Simulation summary

* La₂Rh₃ZnP₄ (space group P4̄m2), neutral Rh-site vacancy (5-fold site), 30 atoms per supercell, pure elements as reference: HSE06 (remark: doubtful: it includes the strain energy of another functional's geometry) formation energy 2.66 eV
* La5Ir2O12 (space group C2/m), neutral La vacancy (site 3 of 3), 38-atom cell, from the pure elements: r²SCAN (remark: doubtful) formation energy 11.34 eV
* In2GaBSb4 (space group Pmm2), neutral Ga vacancy, 32-atom cell, from the pure elements: GGA-PBEsol formation energy 1.41 eV
* YSc₃Al₄N₈ (space group Cm), neutral Sc-site vacancy (site 3 of 3), 64 atoms per supercell, pure elements as reference: r2SCAN+D3(BJ)-ATM formation energy 9.24 eV
* Li₄Ca₃Si₂N₆ (space group C2/m), neutral Li on the Ca site (8-fold site), 30 atoms per supercell, pure elements as reference: r²SCAN formation energy 2.54 eV
* Cd₂Zn₄SeTe₅ (space group P3m1), neutral Te-site vacancy (site 2 of 5), 36 atoms per supercell, pure elements as reference: mBEEF (remark: doubtful: it includes the strain energy of another functional's geometry) formation energy 3.12 eV
* In5Sn (space group R32), neutral In vacancy (next to 9 In and 3 Sn), 24-atom cell, Sn-rich: MACE-MPA-0 (machine-learned potential) formation energy 0.34 eV
* LaRh2Cu4 (space group I4/mmm), neutral Rh-on-Cu antisite, 28-atom cell, from the pure elements: HSE06 (remark: doubtful: it includes the strain energy of another functional's geometry) formation energy -0.43 eV